Computed values

Formula; Symmetry; Functional; B_0 [GPa]
CaMgBiI (calcium magnesium bismuth iodide); R-3m; PET-OMat-S+D3(BJ) (machine-learned potential); 23